At the r²SCAN level, BaSr2MoSe6 (P-1) shows a formation enthalpy of -1.6 eV/atom.
At the r2SCAN+rVV10 level, AgAu2NpSe6 (C2/m) shows an average volume per atom of 24 Å^3/atom.